Simulation summary

Calculations on Fm-3m PbS(100) on a Cmce Ba2PdF6(100) substrate with r2SCAN+rVV10 yield a W_sep of 0.70 J/m², a shortest interatomic distance across the interface of 2.42 angstrom and an interface dipole of 0.01 eV.
With r2SCAN with HSE06 band edges, we obtain for the crystalline Ta3NbN4/ZrO2 interface, interfacial oxygen 4.5 nm⁻² (remark: a learned potential made the glass; doubtful) a p-type barrier height of 3.418 eV.
With r2SCAN+rVV10, we obtain for C2/c CaGa4O7(100) on P42/mnm ZnF2(101) a W_sep of 1.57 J/m², a shortest interatomic distance across the interface of 1.90 angstrom and an interface dipole of 0.39 eV.
With r2SCAN+rVV10, we obtain for P21 HfZrO4(001) [ferroelectric hafnia (100)] on an I41/a CaZnF4(001) substrate a W_sep of 2.13 J/m², a shortest interatomic distance across the interface of 2.01 angstrom and an interface dipole of 0.22 eV.